DFT results

compound	case	theory	remark	result
S-covered 4H-SiC(11-20) (bare starting surface, 3.7 S nm⁻²)	periodic surface cell, 1.07 nm² in area	r2SCAN+rVV10	from a provisional projection	mean ICOHP of the intact back bonds to Si before the modification (surface C bonded to 1 S of the added atoms) -8.61 eV; mean ICOHP of the intact back bonds to Si after the modification (surface C bonded to 1 S of the added atoms) -6.81 eV
initially bare NiSi(010), in the setting Pnma, whose b is the shortest axis, after adsorbing 7.1 N per nm²	1.13 nm² cell	r2SCAN+rVV10	a rebuilt layer, which a real surface needn't reach; from a provisional projection; the starting surface has a lower form	mean ICOHP of the intact back bonds to Si before the modification (surface Ni bonded to 1 N of the added atoms) -2.05 eV; mean ICOHP of the intact back bonds to Si after the modification (surface Ni bonded to 1 N of the added atoms) -1.95 eV